Calculated properties

Compound & Space group & Method & Result \\
\hline
Zn₄Cu₃Ni & No. 123 & DFT-r2SCAN & minimum nickel–zinc bond distance d_min 2.48 angstrom; minimum copper–zinc bond distance d_min 2.56 angstrom \\
VIr3In2 & P4/mmm & DFT-r2SCAN & minimum vanadium–iridium bond distance d_min 2.62 angstrom; minimum iridium–indium bond distance d_min 2.81 angstrom \\
SrPdAu11 & C2/m & DFT-r2SCAN & closest Au–Au contact distance 2.73 angstrom; minimum palladium–gold bond distance d_min 2.76 angstrom; minimum strontium–gold bond distance d_min 3.26 angstrom \\
SrCa2Si6 & C2/m & DFT-r2SCAN & closest Si–Si contact distance 2.39 angstrom; minimum calcium–silicon bond distance d_min 3.02 angstrom; minimum strontium–silicon bond distance d_min 3.12 angstrom \\
Fe4Pt5Au & P4/mmm & DFT-r2SCAN & minimum iron–platinum bond distance d_min 2.64 angstrom; closest Au–Au contact distance 2.75 angstrom \\
Ga₃AgCa₄ & No. 25 & DFT-r2SCAN & minimum silver–gallium bond distance d_min 2.66 angstrom; closest Ga–Ga contact distance 2.70 angstrom; minimum calcium–gallium bond distance d_min 3.15 angstrom; minimum calcium–silver bond distance d_min 3.18 angstrom \\
Ni₃MnSr₂As₄ & No. 115 & DFT-r2SCAN & minimum nickel–arsenic bond distance d_min 2.39 angstrom; minimum manganese–arsenic bond distance d_min 2.53 angstrom; minimum strontium–arsenic bond distance d_min 3.20 angstrom \\
Tl6UO6 & R-3 & DFT-r2SCAN & minimum uranium–oxygen bond distance d_min 2.10 angstrom; minimum thallium–oxygen bond distance d_min 2.49 angstrom \\
GaPtMg₃ & No. 14 & DFT-r2SCAN & minimum platinum–gallium bond distance d_min 2.56 angstrom; minimum magnesium–platinum bond distance d_min 2.61 angstrom \\
PdLa₂Ge & No. 38 & DFT-r2SCAN & minimum palladium–germanium bond distance d_min 2.84 angstrom; minimum lanthanum–palladium bond distance d_min 3.13 angstrom; minimum lanthanum–germanium bond distance d_min 3.14 angstrom \\
Na2AuSn3 & P63/mmc & DFT-r2SCAN & minimum gold–tin bond distance d_min 2.72 angstrom; minimum sodium–gold bond distance d_min 3.13 angstrom; minimum sodium–tin bond distance d_min 3.23 angstrom \\
CaRhGa4 & Cmcm & DFT-r2SCAN & minimum rhodium–gallium bond distance d_min 2.45 angstrom; closest Ga–Ga contact distance 2.64 angstrom; minimum calcium–gallium bond distance d_min 2.97 angstrom \\
CdTbRbTe₃ & No. 63 & r2SCAN+rVV10 & minimum cadmium–tellurium bond distance d_min 2.79 angstrom; minimum terbium–tellurium bond distance d_min 3.12 angstrom; minimum rubidium–tellurium bond distance d_min 3.66 angstrom \\
Al₃HoC₃ & No. 194 & DFT-r2SCAN & minimum aluminum–carbon bond distance d_min 1.97 angstrom; minimum holmium–carbon bond distance d_min 2.53 angstrom \\
NaReBr6 & C2/m & r2SCAN+rVV10 & minimum rhenium–bromine bond distance d_min 2.45 angstrom; minimum sodium–bromine bond distance d_min 2.86 angstrom \\
Ni₂ZnTeO₆ & No. 58 & r2SCAN+U & minimum zinc–oxygen bond distance d_min 1.80 angstrom; minimum tellurium–oxygen bond distance d_min 1.92 angstrom; minimum nickel–oxygen bond distance d_min 2.03 angstrom \\